Calculated properties

| Formula | Space group | System | Method | Remark | Result |
|---|---|---|---|---|---|
| otherwise clean GaAs(110) | - | reaction CH3* + H* → CH4(g) (recombinative desorption) at two top atoms that face each other across a trough (Ga-CH3 and As-H), 1.35 nm² cell | transition-state theory on r²SCAN+rVV10 | this method missed its lab check on barriers | log10 of the rate coefficient for crossing the barrier, in s⁻¹, at 400 °C 4.5; log10 of the rate coefficient for crossing the barrier, in s⁻¹, at 550 °C 6.0; log10 of the rate coefficient for crossing the barrier, in s⁻¹, at 700 °C 7.0 |
| gaseous Mo(PMe3)2 | - | name: bis(trimethylphosphine)molybdenum | G0W0@ωB97X-D3(BJ)//ωB97X-D3(BJ) | not checked against measurements | binding energy of occupied level 1, counted from the highest, with levels of like energy grouped 3.6 eV; binding energy of occupied level 2, counted from the highest, with levels of like energy grouped 5.3 eV; binding energy of occupied level 3, counted from the highest, with levels of like energy grouped 5.7 eV; binding energy of occupied level 4, counted from the highest, with levels of like energy grouped 6.1 eV; binding energy of occupied level 5, counted from the highest, with levels of like energy grouped 8.7 eV; binding energy of occupied level 6, counted from the highest, with levels of like energy grouped 8.9 eV |
| near-interface Ge dangling-bond defect backed by one Ge and two Si at SiO₂ on relaxed Si₀.₅Ge₀.₅(001) | - | 0.5 Å into the Si0.5Ge0.5 from interface 2, total charge 0, reaction: Ge-H + HF → Ge-F + H2 | r²SCAN+rVV10 + transition-state theory with a kT/h prefactor | one path at one site in one model; not checked against measurements | log10(kf/s⁻¹) with zero-point energy correction at 125 °C -3.8; log10(kf/s⁻¹) with zero-point energy correction at 400 °C 3.3 |
| IrO2 | P42/mnm | Pd migration by the vacancy mechanism, on Ir's site, paired with a vacancy of Ir | optB86b-vdW on r²SCAN geometries | not checked against measurements; a structure wasn't relaxed in its final electronic state; activation energies built on it missed their lab check | energy barrier for migration parallel to [110] 4.31 eV; upper bound on the migration barrier for three-dimensional diffusion 4.35 eV; peak energy of the highest impurity–vacancy exchange step, measured from the most strongly bound impurity–vacancy pair 3.12 eV |
| α-cristobalite SiO₂(101) with 4.9 Q3 silanols (single Si-OH) per nm² | - | reaction O-Ga(NMe2)2* + H → O-Ga(NMe2)(NMeCH2)* + H2 (hydrogen abstraction by a radical; following O-H* + Ga(NMe2)3 → O-Ga(NMe2)2* + HNMe2; the grafted Ga is bonded to one O and one OH of the surface), 1.63 nm² surface cell | r²SCAN+rVV10 | not checked against measurements; includes a rearrangement after desorption | Ea,overall incl. desorption (largest energy increase from any state to a later one) 0.02 eV |
| Ir | Fm3̄m | [11̄2]-oriented step edge on the (110) face, vicinal (5 3 1̄), 4.4 Å terraces, step height 1 ML, no reconstruction, Ir site with CN = 10 for r_cut = 3.25 Å | DFT (PBEsol) | - | displacement Δz from the ideal bulk site along the outward normal of the vicinal surface 0.05 Å; average bond length change relative to bulk -0.3 %; centroid of the occupied d-projected DOS with respect to EF -3.35 eV |
| amorphous In-Ga mixed oxide with a molar In-to-Ga ratio of 1:5 | - | Ga atom (bonded to 4 O; 3.92 Å from the defect) at an O vacancy holding one H (charge +1; as H on metal; the missing O was bonded to 3 Ga; nearest metals Ga at 1.9 Å, Ga at 2.2 Å, Ga at 2.5 Å, Ga at 3.4 Å and Ga at 3.4 Å) | DFT (r2SCAN) | such values missed their lab check; a learned potential made the glass; includes a lasting rearrangement of the glass | ⁷¹Ga QCC (C_Q) -22.3 MHz; electric-field-gradient (EFG) asymmetry η 0.29 |
| diamond cubic Si | - | (Au_Si + Ga_Si) complex, charge +1, spin 1/2, about Cs symmetry, nucleus: Si with 4 Si at 2.35 to 2.36 Å, 3.75 Å from the atom with the most spin, mean of 2 alike | DD-PBE0 on HSE06 geometries | - | spin density integrated over the atom's Voronoi cell 0.029 electrons |
| non-crystalline In–Ga–Zn oxide with [In]:[Ga]:[Zn] = 1:2:1 | - | Ga atom (bonded to 4 O; 2.64 Å from the defect) at interstitial H (charge -1; as a hydroxyl; nearest metals Zn at 2.3 Å, Zn at 2.4 Å, Ga at 2.6 Å, Zn at 2.8 Å and Ga at 3.1 Å) | LAK on r²SCAN geometries | such values missed their lab check; a learned potential made the glass; metals trap two of the electrons, and in HSE06 such forms are almost never as stable as charge +1 | ⁷¹Ga QCC (C_Q) -17.2 MHz |
| non-crystalline In–Ga–Zn oxide with [In]:[Ga]:[Zn] = 3:2:1 | - | Ga atom (neighbours O at 1.83, 1.83, 1.86 and 1.92 Å; nearest metal Zn at 2.90 Å; 2.47 Å from the defect) at interstitial H (charge +1; as a hydroxyl; nearest metals Ga at 2.5 Å, In at 2.6 Å, Ga at 2.6 Å, In at 2.7 Å and In at 2.8 Å) | HSE06 on r²SCAN geometries | such values missed their lab check; a learned potential made the glass | ⁷¹Ga QCC (C_Q) 21.1 MHz; electric-field-gradient (EFG) asymmetry η 0.50 |
| amorphous Ga-Zn mixed oxide with a molar Ga-to-Zn ratio of 1:5 | - | 12 O atoms (those within 4 Å of the defect) at interstitial H (charge -1; as H on metal; nearest metals Zn at 1.6 Å, Zn at 1.7 Å, Zn at 2.5 Å, Zn at 3.0 Å and Ga at 3.0 Å) | DFT (r2SCAN) | not checked against measurements; a learned potential made the glass; usually not the lowest form at this charge; includes a lasting rearrangement of the glass; without the cell's charged background, about 0.2 eV higher per unit of positive charge | mean O 1s ΔBE (initial state, same atoms, defective minus defect-free) -0.14 eV |
| C | Fd-3m | Zr on C's site, charge -1, spin 1/2, about D2d symmetry, nucleus: C with 3 C at 1.48 to 1.49 Å and 1 Zr at 1.93 Å, 1.93 Å from the atom with the most spin, mean of 4 alike | hybrid DFT (HSE06) | - | isotropic ¹³C hyperfine coupling constant -9.41 MHz; dipolar part of the ¹³C hyperfine interaction, (A∥ − A_iso)/2 -0.55 MHz; spin density integrated over the atom's Voronoi cell 0.026 electrons; s-orbital spin population in the atom's PAW sphere -0.001 electrons; local p-channel spin population (PAW-sphere projection) -0.009 electrons |
| the aqueous reaction H3PO4 + Ga(NH2)2(NH3)(NHGa(NH2)2(NH3)) → P(O)(OH)2(OGa(NH2)2(NH3)) + Ga(NH2)3(NH3) | - | undissociated molecules at 1 mol/L in pure water, no explicit solvent | PBE0-D3(BJ)/SMD//B3LYP-D4 | checked against only a few measurements | reaction Gibbs energy ΔrG at 25 °C -127.7 kJ mol⁻¹ |
| monoclinic HfO₂ | P2₁/c | (C_O + Ca_Hf) complex, charge -1, spin 1/2, on the O site with 3 Hf at a mean 2.08 Å, about C1 symmetry, nucleus: Hf with 6 O at 2.03 to 2.28 Å and 1 C at 2.22 Å, 2.22 Å from the atom with the most spin | r²SCAN on HSE06 geometries | the isotropic part lacks core polarization | ¹⁷⁷Hf isotropic hyperfine parameter a_iso -26.0 MHz; ¹⁷⁷Hf anisotropic hyperfine parameter b (A∥ = a + 2b) 1.22 MHz |
| TaTiN₂ | I4₁/amd | Ptᵢ defect, atomically ordered alloy | PBEsol on r²SCAN geometries | not checked against measurements; it pushes an atom of N off its site | dissolution energy of Pt, referenced to bulk Pt 9.54 eV |
| complex of one nitrogen vacancy and 2 fluorine atoms near the interface of HfO₂ on GaN(0001) | - | depth 1.5 Å in the GaN, Ga-polar (0001) face against HfO₂, interface 1 | HISS | one site in one model; not checked against measurements | binding energy of 2 F relative to free atoms (positive = bound), in charge state 0 before and after 9.59 eV; binding energy of 2 F relative to free atoms (positive = bound), in charge state -1 before and after 9.44 eV |
| reaction of W(CH₃)₆ gas with 12 O₃ gas to form solid tungsten, 6 CO₂(g), 9 H₂(g) and 12 O₂(g) | - | - | ωB97M(2) with measured sublimation enthalpies | the same calculation in ωB97M-V missed its lab check | reaction enthalpy at 298 K -48.50 eV |
| ZB InP | - | (P_In + P_In) complex, charge +1, spin 1/2, about C1 symmetry, nucleus: P with 3 In at 2.55 to 2.56 Å and 1 P at 2.63 Å, with the most spin | hybrid DFT (HSE06) | this charge is never the stable one | spin density integrated over the atom's Voronoi cell 0.331 electrons; s-orbital spin population in the atom's PAW sphere 0.046 electrons; local p-channel spin population (PAW-sphere projection) 0.151 electrons; d contribution to the site's PAW-sphere spin magnetisation 0.003 electrons |
| ordered Ga₀.₈₇₅Al₀.₁₂₅As | F4̄3m | Fe_Ga defect, ordered alloy, 24g site, 4 As nearest neighbours at a mean 2.46 Å, elemental reservoirs | hybrid DFT (HSE06) | a hybrid suits this metal reservoir poorly; not checked against measurements | E_form (EF at midgap) 1.01 eV; thermodynamically stable charge state at EF = E_VBM + Eg/2 -1 e; defect formation energy at the valence band maximum (q = 0) 1.34 eV; defect formation energy at the valence band maximum (q = -1) 1.75 eV |
| polar orthorhombic (Pca21) HfO₂ with Sr on 6.25% of the cation sites and W on 6.25% of the cation sites | - | unstressed, a single quasi-random Hf₂₈Sr₂W₂O₆₄ supercell, uniform P reversal in which polar and spacer layers trade places | r²SCAN+rVV10 | not checked against measurements; another path to the same state is lower | ferroelectric switching barrier 53.0 meV per formula unit |
| non-crystalline In–Ga–Zn oxide with [In]:[Ga]:[Zn] = 1:1:2 | - | In atom (bonded to 5 O; 3.01 Å from the defect) at interstitial H (charge -1; as H on metal; nearest metals Zn at 1.7 Å, Zn at 1.8 Å, Zn at 2.8 Å, Zn at 3.0 Å and In at 3.0 Å) | LAK on r²SCAN geometries | such values missed their lab check, which had only other elements; a learned potential made the glass; usually not the lowest form at this charge | quadrupole coupling constant C_Q of ¹¹⁵In 293 MHz |
| ordered Ga₀.₁₂₅Al₀.₈₇₅N | Cm | Au_Al defect, ordered compound, not a random alloy, Wyckoff site 2a, 4 × N at d_avg = 1.90 Å | DD-RSH-CAM | - | FWHM at room temperature of the luminescence from hole capture by a centre of charge -2 0.52 eV |
| reaction Al(CH3CH(CH2)CH3)3I* → Al(CH3CH(CH2)CH3)2I* + CH3CH(CH2)CH3* on Al/Cu-terminated η2-CuAl(001) (axes b < c < a) | - | - | r²SCAN+rVV10//rev-vdW-DF2 | this method puts whole depositions too far uphill | ΔrE for separately adsorbed species -0.90 eV |
| surface reaction CH₂C(CH)CH_ads → CH₂CCH_ads + CH_ads at the Al/Ru-terminated (110) surface of RuAl | - | - | harmonic transition-state theory on RPBE//rev-vdW-DF2 | - | log10(kf/s⁻¹) at 200 °C 10.5; log10(kf/s⁻¹) at 300 °C 11.0; log10(kf/s⁻¹) at 400 °C 11.3; log10 of the reverse rate coefficient in s⁻¹ per surface site at 300 °C, for unit coverages of the reacting species 3.2 |